Calculated properties

compound; symmetry; system; functional; remark; result
β-silicon nitride; -; C-C pair (C_Si–C_Si), charge +1, spin 1/2, about Cs symmetry, nucleus: Si with 4 N at 1.72 to 1.76 Å, 3.11 Å from the atom with the most spin, mean of 2 alike; DD-PBE0 on HSE06 geometries; -; net spin on the atom (in its Voronoi cell) 0.000 electrons
silicon-I; -; Pt interstitial (Ptᵢ), charge +1, spin 1/2, about C2h symmetry, nucleus: Si with 4 Si at 2.32 to 2.60 Å and 1 Pt at 2.41 Å, 2.6 Å from the atom with the most spin, mean of 4 alike; PBEsol on HSE06 geometries; probably depends on the cell's size; net spin on the atom (in its Voronoi cell) 0.019 electrons
α-quartz silicon dioxide; #154; H-vacancy pair (Hᵢ–V_Si), charge 0, spin 1/2, about C1 symmetry, nucleus: Si with 4 O at 1.60 to 1.61 Å, 4.09 Å from the atom with the most spin; PBEsol on HSE06 geometries; -; net spin on the atom (in its Voronoi cell) 0.000 electrons
monoclinic InGaZnO₄ (IGZO); #10; Ag substitutional on Ga (Ag_Ga), Ga and Zn ordered in rows, charge -1, spin 1/2, about Cs symmetry, nucleus: O with 1 Ga at 1.82 Å, 2 Zn at 1.92 to 2.13 Å and 1 Ag at 2.22 Å, 2.22 Å from the atom with the most spin, mean of 2 alike; r2SCAN on HSE06 geometries; -; net spin on the atom (in its Voronoi cell) 0.070 electrons
polar orthorhombic hafnia; #29; vacancy-N pair (V_O–N_O), charge 0, spin 1/2, on the O site with 3 Hf at a mean 2.10 Å and the O site with 4 Hf at a mean 2.18 Å, about C1 symmetry, nucleus: Hf with 6 O at 2.10 to 2.21 Å, with the most spin; HSE06; the electron may be partly the host's own; "net spin on the atom (in its Voronoi cell) 0.286 electrons; net s spin on the atom (in its PAW sphere) 0.007 electrons; net p spin on the atom (in its PAW sphere) 0.009 electrons; net d spin on the atom (in its PAW sphere) 0.090 electrons"
zinc-blende gallium(III) phosphide; #216; Ga vacancy (V_Ga), charge -1, spin 1, about C3v symmetry, nucleus: Ga with 4 P at 2.33 to 2.39 Å, 4.44 Å from the atom with the most spin, mean of 3 alike; r2SCAN on HSE06 geometries; -; net spin on the atom (in its Voronoi cell) 0.005 electrons
4H-SiC; P63mc; P on Si's site next to interstitial H, 4H polytype, charge +1, spin 1/2, on the hexagonal site of Si, about C3v symmetry, nucleus: C with 1 H at 1.09 Å and 3 Si at 1.86 Å, 2.84 Å from the atom with the most spin; r2SCAN on HSE06 geometries; this charge is never the stable one; net spin on the atom (in its Voronoi cell) 0.047 electrons
cassiterite (stannic oxide); -; Mg substitutional on Sn (Mg_Sn), charge 0, spin 1, about C2v symmetry, nucleus: Sn with 6 O at 2.01 to 2.08 Å, 4.68 Å from the atom with the most spin, mean of 2 alike; DD-PBE0 on HSE06 geometries; -; net spin on the atom (in its Voronoi cell) 0.000 electrons
diamond-cubic germanium; #227; substitutional N dopant (N_Ge), at the measured lattice, charge 0, spin 1/2, about C3v symmetry, nucleus: Ge with 4 Ge at 2.45 to 2.48 Å, 4.21 Å from the atom with the most spin, mean of 6 alike; PBEsol on HSE06 geometries; "probably depends on the cell's size; sensitive to the k-mesh"; net spin on the atom (in its Voronoi cell) 0.014 electrons
ZB indium(III) phosphide; -; vacancy-vacancy pair (V_P–V_In), charge -1, spin 1/2, about C3v symmetry, nucleus: P with 4 In at 2.56 Å, 6.33 Å from the atom with the most spin, mean of 3 alike; HSE06; this charge is never the stable one; "net spin on the atom (in its Voronoi cell) 0.007 electrons; net s spin on the atom (in its PAW sphere) 0.001 electrons; net p spin on the atom (in its PAW sphere) 0.003 electrons"
orthorhombic Si₂N₂O (disilicon dinitride oxide); #36; vacancy-C pair (V_O–C_N), charge 0, spin 1/2, about C1 symmetry, nucleus: Si with 1 O at 1.63 Å and 3 N at 1.71 to 1.73 Å, 4.43 Å from the atom with the most spin; DD-PBE0 on HSE06 geometries; -; net spin on the atom (in its Voronoi cell) 0.002 electrons
alpha-aluminum oxide; -; Zr substitutional on Al (Zr_Al), charge -1, spin 1, about C3 symmetry, nucleus: Al with 6 O at 1.84 to 1.97 Å, 4.76 Å from the atom with the most spin, mean of 3 alike; DD-PBE0 on HSE06 geometries; -; net spin on the atom (in its Voronoi cell) 0.001 electrons
hafnon (hafnium orthosilicate); -; Si vacancy (V_Si), charge +1, spin 3/2, about Cs symmetry, nucleus: Si with 4 O at 1.63 Å, 3.69 Å from the atom with the most spin; r2SCAN on HSE06 geometries; "this charge is never the stable one; a lower, rearranged state exists; the state is in doubt; the ground state is unsure"; net spin on the atom (in its Voronoi cell) 0.010 electrons
zinc-blende Si₀.₅Ge₀.₅; #216; H-vacancy pair (Hᵢ–V_Si), an ordered alloy, charge -2, spin 1/2, about Cs symmetry, nucleus: Ge with 3 Si at 2.41 to 2.47 Å and 1 H at 2.69 Å, with the most spin, mean of 2 alike; r2SCAN on HSE06 geometries; -; net spin on the atom (in its Voronoi cell) 0.188 electrons
monoclinic ordered Hf₀.₅Zr₀.₅O₂; #7; Zr vacancy (V_Zr), polar orthorhombic phase, Hf and Zr in alternate (001) planes, charge -3, spin 1/2, about C1 symmetry, nucleus: Hf with 7 O at 2.01 to 2.31 Å, 4.17 Å from the atom with the most spin; DD-PBE0 on HSE06 geometries; this charge is never the stable one; net spin on the atom (in its Voronoi cell) 0.007 electrons